r2SCAN on HSE06 geometries gives interstitial Ti in beta-Si3N4 [P63/m] (charge +2, spin 1, about S6 symmetry, nucleus: N with 3 Si at 1.73 to 1.75 Å, 3.25 Å from the atom with the most spin, mean of 6 alike) (remark: in a test radical the isotropic part was over 25% off the all-electron value) a ¹⁴N isotropic hyperfine coupling constant of 0.88 MHz and an axial part b of the ¹⁴N hyperfine interaction (A∥ = a_iso + 2b) of 0.34 MHz.
r2SCAN on HSE06 geometries predicts that As on Al's site in wurtzite AlN [P63mc] (charge +1, spin 1/2, about Cs symmetry, nucleus: N with 3 Al at 1.90 to 1.94 Å and 1 As at 1.94 Å, 3.32 Å from the atom with the most spin, mean of 2 alike) (remark: this charge is never the stable one; in a test radical the isotropic part was over 25% off the all-electron value) has a ¹⁴N isotropic hyperfine coupling constant of 61.5 MHz and an axial part b of the ¹⁴N hyperfine interaction (A∥ = a_iso + 2b) of 7.78 MHz.
DD-PBE0 on HSE06 geometries gives Fe on Ga's site next to interstitial H in wurtzite GaN [P63mc] (charge +1, spin 5/2, about C3v symmetry, nucleus: N with 1 Fe at 1.91 Å and 3 Ga at 1.95 to 1.99 Å, 1.91 Å from the atom with the most spin, mean of 3 alike) a ¹⁴N isotropic hyperfine coupling constant of 3.83 MHz, an axial part b of the ¹⁴N hyperfine interaction (A∥ = a_iso + 2b) of 0.81 MHz, a ¹⁴N NQCC of -0.86 MHz and a site spin magnetisation (Voronoi-cell integration) of 0.209 electrons.
DFT-HSE06 predicts that Ge on Si's site next to N on O's site in alpha-quartz SiO2 [P3221] (charge 0, spin 1/2, about C1 symmetry, nucleus: N with 1 Si at 1.71 Å and 1 Ge at 1.80 Å, part of the defect and with the most spin) has a ¹⁴N isotropic hyperfine coupling constant of 24.9 MHz, an axial part b of the ¹⁴N hyperfine interaction (A∥ = a_iso + 2b) of 40.8 MHz, a ¹⁴N NQCC of 5.19 MHz, an EFG asymmetry parameter η of 0.80, a site spin magnetisation (Voronoi-cell integration) of 0.902 electrons and a s-projected spin magnetization within the atom's PAW sphere of 0.020 electrons.
r2SCAN on HSE06 geometries predicts that phosphorus on the silicon site in orthorhombic Si2N2O [Cmc21, no. 36] (charge 0, spin 1/2, about C1 symmetry, nucleus: N with 1 P at 1.70 Å and 2 Si at 1.73 to 1.75 Å, 1.7 Å from the atom with the most spin) (remark: this charge is never the stable one; in a test radical the isotropic part was over 25% off the all-electron value) has a ¹⁴N isotropic hyperfine coupling constant of 26.9 MHz and an axial part b of the ¹⁴N hyperfine interaction (A∥ = a_iso + 2b) of 1.91 MHz.
PBEsol on HSE06 geometries gives a vacancy on the oxygen sublattice paired with nitrogen on the oxygen site in beta-Ga2O3 [C2/m, no. 12] (charge +2, spin 1/2, on the O site with 4 Ga at a mean 2.01 Å and the O site with 3 Ga at a mean 1.87 Å, about C1 symmetry, nucleus: N with 3 Ga at 1.89 to 1.93 Å, part of the defect and with the most spin) a ¹⁴N isotropic hyperfine coupling constant of 28.1 MHz, an axial part b of the ¹⁴N hyperfine interaction (A∥ = a_iso + 2b) of 37.1 MHz, a ¹⁴N NQCC of 3.27 MHz and a site spin magnetisation (Voronoi-cell integration) of 0.789 electrons.
DFT-HSE06 gives nitrogen on the oxygen site paired with magnesium on the hafnium site in baddeleyite-type HfO2 (charge +2, spin 1/2, on the O site with 3 Hf at a mean 2.08 Å, about C1 symmetry, nucleus: N with 2 O at 1.31 to 1.36 Å, 1 Mg at 2.03 Å and 1 Hf at 2.61 Å, part of the defect and with the most spin) a ¹⁴N isotropic hyperfine coupling constant of 29.3 MHz, an axial part b of the ¹⁴N hyperfine interaction (A∥ = a_iso + 2b) of 34.7 MHz, a ¹⁴N NQCC of 4.84 MHz, an EFG asymmetry parameter η of 0.27, a site spin magnetisation (Voronoi-cell integration) of 0.563 electrons and a s-projected spin magnetization within the atom's PAW sphere of 0.017 electrons.
DD-PBE0 on HSE06 geometries predicts that a nitrogen–boron divacancy in c-BN (charge +1, spin 1/2, about Cs symmetry, nucleus: N with 4 B at 1.56 to 1.59 Å, 2.45 Å from the atom with the most spin) has a ¹⁴N isotropic hyperfine coupling constant of 6.96 MHz, an axial part b of the ¹⁴N hyperfine interaction (A∥ = a_iso + 2b) of 2.36 MHz, a ¹⁴N NQCC of 0.12 MHz and a site spin magnetisation (Voronoi-cell integration) of 0.037 electrons.